DFT results

With DD-r2SCAN, we obtain for W in an interstitial position (W_i) in alpha-aluminum oxide in R-3c (in its lowest form at each charge) (remark: not checked against measurements) a relaxation volume (charge +1, Fermi level at the valence band top) of 19.3 Å³ and a relaxation volume (charge +1, Fermi level at the conduction band bottom) of 27.3 Å³.